We ran DFT (r2SCAN) on amorphous SiO2 on SiGe3 (remark: a learned potential made the glass; this method failed its lab check) and found that its mass density of the insulator is 2.308 g/cm³ and its insulator ε_∞ is 2.179.

When the Dy0.6Er0.4O1.5/4H-SiC interface is calculated with DFT (r2SCAN) (remark: a learned potential made the glass), the mass density of the insulator is 8.421 g/cm³ and the insulator ε_∞ is 3.808.

We ran DFT (r2SCAN) on the Zr0.6Ba0.4O1.6/4H-SiC interface (remark: a learned potential made the glass) and found that its mass density of the insulator is 4.974 g/cm³ and its insulator ε_∞ is 3.666.

When amorphous Dy1O1.09N0.27 on GaN is calculated with DFT (r2SCAN) (remark: a learned potential made the glass), the mass density of the insulator is 8.187 g/cm³ and the insulator ε_∞ is 4.405.

When the Ta0.7Lu0.3O2.2/SiGe interface is calculated with DFT (r2SCAN) (remark: a learned potential made the glass; this method failed its lab check), the mass density of the insulator is 7.758 g/cm³ and the insulator ε_∞ is 3.880.

We ran DFT (r2SCAN) on the La0.5Y0.5O1.09N0.27/4H-SiC interface (remark: a learned potential made the glass) and found that its mass density of the insulator is 5.429 g/cm³ and its insulator ε_∞ is 4.490.

We ran DFT (r2SCAN) on the ZrxTi1−xO2 (x = 0.9)/gallium nitride interface (remark: a learned potential made the glass) and found that its mass density of the insulator is 5.157 g/cm³ and its insulator ε_∞ is 4.598.

We ran DFT (r2SCAN) on the B0.8Ti0.2O1.6/4H-SiC interface (remark: a learned potential made the glass) and found that its mass density of the insulator is 1.938 g/cm³ and its insulator ε_∞ is 2.440.

When the Hf0.7B0.3O1.85/molybdenum disulfide monolayer interface is calculated with DFT (r2SCAN) (remark: a learned potential made the glass; this method failed its lab check), the mass density of the insulator is 7.058 g/cm³ and the insulator ε_∞ is 3.530.

We ran DFT (r2SCAN) on the Ga0.7Y0.3O1.5/4H-SiC interface (remark: a learned potential made the glass) and found that its mass density of the insulator is 4.977 g/cm³ and its insulator ε_∞ is 3.458.

When the neodymium oxide/molybdenum ditelluride monolayer interface is calculated with DFT (r2SCAN) (remark: a learned potential made the glass; this method failed its lab check), the mass density of the insulator is 6.466 g/cm³ and the insulator ε_∞ is 4.085.

When amorphous Ta0.9Al0.1O2.4 on monolayer WSe2 is calculated with DFT (r2SCAN) (remark: a learned potential made the glass; this method failed its lab check), the mass density of the insulator is 6.533 g/cm³ and the insulator ε_∞ is 3.785.